Computed values

Compound; Space group; Method; Result
Au3Al; C2/m; r2SCAN; ρλ figure of merit along the worst transport axis 13.9 ×10⁻¹⁶ Ω m²
Co10SnB3; Fm-3m; r2SCAN; N(EF) including spin-orbit coupling 0.96 per eV per atom
Ca2O6RhY; P21/c; HSE06; theoretical min. direct gap 1.15 eV
Nb2Si6Ta; C222; r2SCAN; "N(EF) including spin-orbit coupling 0.33 per eV per atom; atomization energy per atom with SOC 5.86 eV per atom"
CaCu4O24Re3Sr8; Pm-3m; r2SCAN+U; "minimum Re–O interatomic distance 1.83 Å; minimum Cu–O interatomic distance 1.96 Å; minimum Ca–O interatomic distance 2.16 Å; minimum Sr–O interatomic distance 2.62 Å"
Pd5PtSb2; Pbam; r2SCAN; "lightness in the CIE L*a*b* color space 84; redness (a*) -2; CIE b* 4; CIELAB chroma 4"
C2GaV3; P63/mmc; r2SCAN; "reflectance at 450 nm 48 %; reflectance at 550 nm 48 %; reflectance at 633 nm 49 %; reflectance at 650 nm 52 %"
Al10MgO16; R3m; r2SCAN; "me* in the ab plane 0.41 m_0; conduction-band effective mass along c 0.42 m_0"
CO3Ti3; P21/m; r2SCAN; "stiffness coefficient c11 300 GPa; stiffness coefficient c12 100 GPa; stiffness coefficient c13 60.3 GPa; stiffness coefficient c22 443 GPa; stiffness coefficient c23 79.1 GPa; stiffness coefficient c33 384 GPa"
AlO6PtSr2; P-1; r2SCAN; "occupation n_5d per Pt atom 7.3; occupied Pt 5d band centre relative to EF -4.81 eV; occupation n_3p per Al atom 0.6; occupied Al 3p band centre relative to EF -5.04 eV; occupation n_2p per O atom 5.1; occupied O 2p band centre relative to EF -2.95 eV"
cesium silver bismuth chloride double perovskite; -; r2SCAN+rVV10; highest nuclear quadrupole resonance frequency of chlorine 11.6 MHz
MgAu12Zn6; R-3; r2SCAN; DOS at the Fermi level 0.28 per eV per atom
Ni2PtRb2S4; Fmmm; r2SCAN; atomization energy per atom with SOC 3.91 eV per atom
Br6K3NaRb2; C2/m; r2SCAN+rVV10; "rubidium electric field gradient (Vzz) 0.78 ×10²¹ V/m²; Rb-site field-gradient asymmetry parameter 0.07; size of the Rb NMR quadrupolar coupling CQ 2.50 MHz; highest nuclear quadrupole resonance frequency of rubidium 1.25 MHz; sodium electric field gradient (Vzz) -0.146 ×10²¹ V/m²; Na-site field-gradient asymmetry parameter 0.42"
PtTe5; P2/m; r2SCAN+rVV10; theoretical band gap Eg 0.00 eV
Au2BiLa; P63/mmc; r2SCAN+rVV10; "⟨V_Bader⟩(La) 21.8 Å^3; ⟨V_Bader⟩(Au) 24.6 Å^3; ⟨V_Bader⟩(Bi) 28.7 Å^3"
Ba2CmIrO6; Fm-3m; HSE06; theoretical band gap Eg 0.51 eV
Mn4In4Se5S5; Cm; r2SCAN+rVV10 shifted to the HSE06 gap; "refractive index along the b axis at 589 nm 2.79; real part of the refractive index for E ∥ c at 589 nm 2.79; RI (589 nm, ⊥ bc plane) 3.02"
Ga3SrY; Cmcm; r2SCAN; "Sr 4d partial density of states at the Fermi level per eV per Sr atom 0.40; Y 4d partial density of states at the Fermi level per eV per Y atom 0.75; Ga 4s partial density of states at the Fermi level per eV per Ga atom 0.011; Ga 4p partial density of states at the Fermi level per eV per Ga atom 0.27"
AgPdY3; P-1; r2SCAN; "palladium electric field gradient (Vzz) -8.40 ×10²¹ V/m²; Pd-site field-gradient asymmetry parameter 0.42; size of the Pd NMR quadrupolar coupling CQ 134 MHz; highest nuclear quadrupole resonance frequency of palladium 38.9 MHz; silver electric field gradient (Vzz) 7.64 ×10²¹ V/m²; Ag-site field-gradient asymmetry parameter 0.23"
Y5Mg5Fe4Al12Si6; P4/mmm; r2SCAN; minimum Y–Si interatomic distance 3.00 Å
AgMgPd4; C2/m; r2SCAN; enthalpy of formation -0.26 eV per atom
CaMgPd5P2; P4/mmm; r2SCAN; "calcium electric field gradient (Vzz) -1.57 ×10²¹ V/m²; Ca-site field-gradient asymmetry parameter 0.00; size of the Ca NMR quadrupolar coupling CQ 1.55 MHz; highest nuclear quadrupole resonance frequency of calcium 0.331 MHz; magnesium electric field gradient (Vzz) 0.12 ×10²¹ V/m²; Mg-site field-gradient asymmetry parameter 0.00"
Rb2Se2Te; Imm2; r2SCAN+rVV10; energy separation between the two highest valence bands 0.80 eV
Os2PrSi2; I4/mmm; r2SCAN; ρλ figure of merit along the worst transport axis 17.6 ×10⁻¹⁶ Ω m²
Au6Sr2Zn3; R-3c; r2SCAN; theoretical band gap Eg 0.00 eV
K4La3Te8Y; R-3m; r2SCAN+rVV10; "average net Bader charge per K atom 0.80 e; average net Bader charge per La atom 1.76 e; average net Bader charge per Y atom 1.90 e; average net Bader charge per Te atom -1.29 e"
Ag3Au4Sn2; P-1; r2SCAN; "Im ε_inter at ħω = 3 eV 9.7; Im ε_inter at ħω = 5 eV 4.5"
FeMoNiPt; I-4m2; r2SCAN; "local magnetic moment on Mo -0.47 Bohr magnetons; local magnetic moment on Fe 2.83 Bohr magnetons; local magnetic moment on Ni 0.29 Bohr magnetons"
Bi2Hf6Ir; P-62m; r2SCAN; "ε′(633 nm) 2.3; imaginary part of the dielectric constant at a wavelength of 633 nm 25"
Dy4MgRh; F-43m; r2SCAN; "Im ε_inter at ħω = 3 eV 11; Im ε_inter at ħω = 5 eV 4.4"
CsF6RhSr; Imma; r2SCAN; mean atomic volume 17.8 Å^3/atom